Calculated properties

compound, space group, theory, result
MnFePt2 intermetallic, "P4/mmm, #123", r²SCAN, ρ 14.56 g/cm3; signed distance to the hull of all other phases (positive above) 42 meV/atom; cohesive energy of the solid 5.32 eV atom⁻¹; DOS(EF) 0.70 per eV per atom
lanthanum tin oxide La2Sn2O5, "P-4m2, #115", r²SCAN+rVV10, ρ 6.08 g/cm3; signed distance to the hull of all other phases (positive above) 215 meV/atom; cohesive energy of the solid 5.88 eV atom⁻¹
Y2RuO5, P63/mmc, r²SCAN, ρ 5.58 g/cm3; signed distance to the hull of all other phases (positive above) 173 meV/atom; cohesive energy of the solid 6.33 eV atom⁻¹
lithium niobium oxide Li2Nb3O3, "Cm, #8", r²SCAN, ρ 6.38 g/cm3; signed distance to the hull of all other phases (positive above) 52 meV/atom; cohesive energy of the solid 5.81 eV atom⁻¹; DOS(EF) 0.25 per eV per atom
HgBe4Se5, P-4m2, r²SCAN+rVV10, ρ 5.49 g/cm3; signed distance to the hull of all other phases (positive above) 47 meV/atom; cohesive energy of the solid 3.74 eV atom⁻¹; DOS(EF) 0.01 per eV per atom
hafnium vanadium oxide HfV2O5, "Cc, #9", r²SCAN+U, ρ 6.96 g/cm3; signed distance to the hull of all other phases (positive above) 32 meV/atom
CuSbSe2, Pm, r²SCAN+rVV10, ρ 5.77 g/cm3; cohesive energy of the solid 3.25 eV atom⁻¹
zinc beryllium selenide ZnBeSe2, "Pca2_1, #29", r²SCAN+rVV10, ρ 4.93 g/cm3; signed distance to the hull of all other phases (positive above) 10 meV/atom; cohesive energy of the solid 3.62 eV atom⁻¹
Li8AsCl5, "C2/m, #12", r²SCAN+rVV10, ρ 1.86 g/cm3; signed distance to the hull of all other phases (positive above) 84 meV/atom; cohesive energy of the solid 3.28 eV atom⁻¹
Ti5Mn4, R-3, r²SCAN, ρ 5.78 g/cm3; signed distance to the hull of all other phases (positive above) 6 meV/atom; cohesive energy of the solid 4.14 eV atom⁻¹; DOS(EF) 0.95 per eV per atom
lanthanum gadolinium oxide La3GdO, "Pm-3m, #221", r²SCAN+rVV10, ρ 7.08 g/cm3; signed distance to the hull of all other phases (positive above) -1 meV/atom; cohesive energy of the solid 5.23 eV atom⁻¹; DOS(EF) 0.78 per eV per atom
LiV4OF15, Amm2, r²SCAN+U+rVV10, ρ 3.62 g/cm3; signed distance to the hull of all other phases (positive above) 70 meV/atom
ErYO2(SeO4), "Cc, #9", r²SCAN+rVV10, ρ 6.25 g/cm3; signed distance to the hull of all other phases (positive above) 47 meV/atom
Co2GeTe5, "C2/m, #12", r²SCAN+rVV10, ρ 7.03 g/cm3; signed distance to the hull of all other phases (positive above) 99 meV/atom; cohesive energy of the solid 3.38 eV atom⁻¹; DOS(EF) 0.30 per eV per atom